Calculated properties

formula	space group	functional	result
cubic PtZnAl	F-43m	DFT (PBEsol)	electron-phonon resistivity at 300 K along the direction of highest conductivity 7.56 μΩ-cm; resistivity anisotropy ρ_max/ρ_min 1.00; electrical resistivity of a square nanowire 8 nm wide at 300 K 19.4 μΩ-cm
cubic Zr3InB	Pm-3m	DFT (PBEsol)	electron-phonon resistivity at 300 K along the direction of highest conductivity 68.01 μΩ-cm; resistivity anisotropy ρ_max/ρ_min 1.00; resistivity due to phonon scattering at 77 K, calculated with Ziman's formula 12.93 μΩ-cm; phonon-limited TCR at 300 K 0.36 % per K; electron momentum relaxation time at 300 K (Drude model) 6.5 fs; PBEsol plasma energy 3.33 eV
CaRu2Si2	I4/mmm	DFT (PBEsol)	electron-phonon resistivity at 300 K along the direction of highest conductivity 14.60 μΩ-cm; resistivity anisotropy ρ_max/ρ_min 2.83; resistivity due to phonon scattering at 77 K, calculated with Ziman's formula 2.32 μΩ-cm; phonon-limited TCR at 300 K 0.39 % per K; electron momentum relaxation time at 300 K (Drude model) 30.2 fs; PBEsol plasma energy 2.95 eV
KIr2As2	I4/mmm	DFT (PBEsol)	electron-phonon resistivity at 300 K along the direction of highest conductivity 23.82 μΩ-cm; resistivity anisotropy ρ_max/ρ_min 4.24; resistivity due to phonon scattering at 77 K, calculated with Ziman's formula 5.93 μΩ-cm; phonon-limited TCR at 300 K 0.35 % per K; electron momentum relaxation time at 300 K (Drude model) 13.1 fs; PBEsol plasma energy 3.42 eV
cubic Ba3Rh4Pb4	I-43m	DFT (PBEsol)	electron-phonon resistivity at 300 K along the direction of highest conductivity 112.57 μΩ-cm; resistivity anisotropy ρ_max/ρ_min 1.00; resistivity due to phonon scattering at 77 K, calculated with Ziman's formula 23.38 μΩ-cm; phonon-limited TCR at 300 K 0.34 % per K; electron momentum relaxation time at 300 K (Drude model) 9.9 fs; PBEsol plasma energy 2.10 eV
Ta2CAs	P63/mmc	DFT (PBEsol)	electron-phonon resistivity at 300 K along the direction of highest conductivity 13.25 μΩ-cm; resistivity anisotropy ρ_max/ρ_min 1.26; resistivity due to phonon scattering at 77 K, calculated with Ziman's formula 2.12 μΩ-cm; phonon-limited TCR at 300 K 0.395 % per K; electron momentum relaxation time at 300 K (Drude model) 10.7 fs; PBEsol plasma energy 5.45 eV
SrSnAs	P4/nmm	DFT (PBEsol)	electron-phonon resistivity at 300 K along the direction of highest conductivity 32.09 μΩ-cm; resistivity anisotropy ρ_max/ρ_min 3.50; resistivity due to phonon scattering at 77 K, calculated with Ziman's formula 9.26 μΩ-cm; phonon-limited TCR at 300 K 0.34 % per K; electron momentum relaxation time at 300 K (Drude model) 7.2 fs; PBEsol plasma energy 4.03 eV
tetragonal ZrZnIn2	P4/mmm	DFT (PBEsol)	electron-phonon resistivity at 300 K along the direction of highest conductivity 8.31 μΩ-cm; resistivity anisotropy ρ_max/ρ_min 1.03; resistivity due to phonon scattering at 77 K, calculated with Ziman's formula 1.41 μΩ-cm; phonon-limited TCR at 300 K 0.356 % per K; electron momentum relaxation time at 300 K (Drude model) 20.9 fs; PBEsol plasma energy 5.27 eV